Calculated properties

| Formula | Symmetry | Case | Theory | Remark | Result | lab value |
|---|---|---|---|---|---|---|
| YGeO3 | P21/c | - | r2SCAN | - | theoretical E_gap 4.27 eV | - |
| CuCd3Os4O13F | Cm | - | r²SCAN+U | - | largest atomic magnetic moment 1.10 Bohr magnetons; saturation magnetisation μ_0M_s 0.01 T; magnitude of the spin polarization at the Fermi level 47 % | - |
| LaTiO2N | Pna21 | (112) surface plane | r2SCAN | - | surface energy σ 1.52 J m⁻² | - |
| CON2S2 | C2/c | - | HSE06+D3 | - | average volume per atom 16.5 Å³/atom | - |
| Co3B | Pnma | - | r2SCAN | - | theoretical E_gap 0.00 eV | band gap = 0 eV (a metal, no gap) |
| HfMn2B4 | Immm | double counting: fixed, bands: r2scan, kelvin: 600 | r²SCAN+DMFT at 600 K with a fixed double counting | - | percentage of magnetic-ion-derived states at the poorer edge of the DMFT gap Eg, reported as 0 if Eg is zero or set by a wide band 0.00 % | - |
| BaSn2Sb2 | Pnma | - | r²SCAN+rVV10 | - | theoretical density 6.06 g/cm3; energy above the convex hull of competing phases 33 meV atom⁻¹; cohesive energy Ec 3.46 eV/atom; DOS at EF 0.06 per eV per atom | - |
| needle-like SrHfSe3 | Pnma | - | DD-r²SCANH with spin-orbit coupling | - | theoretical E_gap 1.10 eV | - |
| MgFeAg2 | P4/nmm | - | r2SCAN | - | average volume per atom 16.3 Å³/atom | - |
| full-Heusler Mn2VSi | - | - | r2SCAN | - | theoretical density 7.03 g/cm3; energy above the convex hull of competing phases -22 meV atom⁻¹; cohesive energy Ec 4.35 eV/atom; DOS at EF 0.44 per eV per atom | - |
| LaGaAl | P-6m2 | (11-22) surface plane | r2SCAN | - | surface energy σ 1.15 J m⁻² | - |
| Sc3Ni20P6 | Fm-3m | - | r²SCAN with the coupling to phonons | - | electronic heat capacity coefficient γel (r2SCAN functional) 40.80 mJ/(mol K²) | - |
| FrNdPo2 | P63/mmc | - | r²SCAN+rVV10 | 4f levels left out | theoretical E_gap 1.33 eV | - |
| ZnVN2 | Pna21 | (100) surface plane | r2SCAN | - | workfunction 4.12 eV | - |
| Mn(N2H4)(SO4) | Pccn | - | r2SCAN | - | bulk modulus B0 38 GPa | - |
| V4MnFe3 | P-4m2 | - | r2SCAN | - | bulk modulus B0 149 GPa | - |